Computed values

Within HSE06 hybrid DFT, the Ti_Zr-N_O complex in monoclinic zirconia (charge +2, spin 1/2, on the O site with 3 Zr at a mean 2.09 Å, about C1 symmetry, nucleus: Zr with 6 O at 2.05 to 2.27 Å and 1 N at 2.37 Å, 2.37 Å from the atom with the most spin) (remark: hardly checked against measurements for such a metal; the isotropic part is numerically unsure by about 3 MHz; the isotropic part lacks core polarization) is found to have an isotropic ⁹¹Zr hyperfine coupling a of 6.56 MHz.